First-principles data

IrAl [Pm-3m], randomly placed interstitial O atoms, 6.1 per 100 lattice sites; PBEsol (remark: a cell changed shape, which a film might not allow; not fully relaxed); r.m.s. atomic displacement √⟨u²⟩ relative to the lattice sites: 0.20 Å; largest principal strain against the perfect crystal at equal volume (in any cell, uncertain by up to 2 points): 3.9 %; average number of Al neighbors per interstitial atom: 2.1; average number of Ir neighbors per interstitial atom: 2
Mo₅Si₃ [I4/mcm], randomly placed Si atoms on Mo sites, 6.2 per 100 lattice sites, or 10% of the Mo sites; PBEsol; r.m.s. atomic displacement √⟨u²⟩ relative to the lattice sites: 0.14 Å; largest principal strain against the perfect crystal at equal volume (in any cell, uncertain by up to 2 points): 0.5 %
AlCu₃ [Pmmn], randomly placed Al vacancies, 6.2 per 100 lattice sites, or 25% of the Al sites; PBEsol; r.m.s. atomic displacement √⟨u²⟩ relative to the lattice sites: 0.05 Å; largest principal strain against the perfect crystal at equal volume (in any cell, uncertain by up to 2 points): 0.5 %
Al₃Ir [P6₃/mmc], randomly placed Al vacancies, 6.2 per 100 lattice sites, or 8% of the Al sites; PBEsol (remark: the perfect host distorts too); r.m.s. atomic displacement √⟨u²⟩ relative to the lattice sites: 0.19 Å; largest principal strain against the perfect crystal at equal volume (in any cell, uncertain by up to 2 points): 1.7 %